Computed values

ZnSn5O6 in No. 99 | rev-vdW-DF2 | direction-averaged hole mass mh (harmonic mean) 1.247 m_e
TaZrN in P4/nmm | PET-OMat-S (machine-learned potential) | ΔHf -0.8 eV atom⁻¹
GaVCSn in No. 156 | PET-OMat-S (machine-learned potential) | lowest optical-branch frequency at the BZ center (negative for an imaginary mode) 69.03 cm^-1
Li2Zn in No. 191 | WC | average DOS within approximately ±0.2 eV of the Fermi level 0.383 states/eV per atom | Fermi-surface average of vF 8.337 10⁵ m/s | elastic stiffness coefficient c12 16.46 GPa
Mg5ZnO6 in No. 65 | PBE | calculated Eg^dir 3.615 eV
SrCaTiO4 in No. 107 | RPBE (remark: doubtful) | conduction-band effective mass 0.62 m_e
SbCl3 in R-3 | HSE06@PBE | calculated band gap 4.4 eV
In2AlPAs2 in I-4m2 | PET-OMat-S+D3(BJ) (machine-learned potential) | lowest optical-branch frequency at the BZ center (negative for an imaginary mode) 55.89 cm^-1